First-principles data

Sn3GeO8 (space group C2/m, No. 12), (001) in-plane biaxial strain of +3%, no out-of-plane cell relaxation | GGA-PBEsol (remark: doubtful: the gap is so narrow that the bands may be inverted) | average electron effective mass 0.13 m_e
cubic SrTiO3 (space group Pm-3m, No. 221), +0.8% [111] uniaxial strain | GW (G₀W₀@PBE) | theoretical band gap 3.31 eV [experiment: unstrained SrTiO3 (Pm-3m): band gap = 3.2 eV (bulk)]